Computed values

(100) Sc₂Ni₂Sn surface in P4/mbm, No. 127, 3.5 Å thick by DFT (PBEsol) → density of states within about 0.2 eV of the Fermi energy 0.794 states/eV per atom
Zn, (101̄0)-oriented slab, ~12 Å thick by DFT (PBE) → density of states within about 0.2 eV of the Fermi energy 0.276 states/eV per atom
Ta2VC3 in Immm, (001) surface, 9.2 Å film by DFT (PBE) (remark: doubtful) → density of states within about 0.2 eV of the Fermi energy 0.573 states/eV per atom
(110) ScVAl₂ surface in Pmmm, No. 47, 4.6 Å thick by DFT (PBE) → density of states within about 0.2 eV of the Fermi energy 0.893 states/eV per atom
(110) HfTaSi surface in Fmmm, No. 69, 4.5 Å thick by DFT-LDA → density of states within about 0.2 eV of the Fermi energy 0.738 states/eV per atom
(110) CoCuAl surface in F4̄3m, No. 216, 3.9 Å thick by DFT (PBE) → density of states within about 0.2 eV of the Fermi energy 0.959 states/eV per atom, spin polarization around the Fermi energy -46.75 %, maximum spin magnetic moment on a single atom 1.090 μ_B
(112̄0) TiO surface in P6̄m2, No. 187, 8.4 Å thick by PBEsol+U → density of states within about 0.2 eV of the Fermi energy 0.692 states/eV per atom
(100) GaSb surface in I4̄m2, No. 119, 10.9 Å thick by r2SCAN+D3(BJ) → density of states within about 0.2 eV of the Fermi energy 0.333 states/eV per atom
(101̄0) HfWN₂ surface in P3̄m1, No. 164, 7.6 Å thick by DFT (PBE) → density of states within about 0.2 eV of the Fermi energy 0.281 states/eV per atom
WTiMo₂Te₈ in Pm, No. 6, ultrathin sheet, N = 2 layers by vdW-DF2 → density of states within about 0.2 eV of the Fermi energy 0.414 states/eV per atom
CaPd2Si2 in I4/mmm, (100) surface, 4.2 Å film by DFT (r2SCAN) (remark: doubtful) → density of states within about 0.2 eV of the Fermi energy 0.612 states/eV per atom
Au3In in Pmmn by WC → density of states within about 0.2 eV of the Fermi energy 0.315 states/eV per atom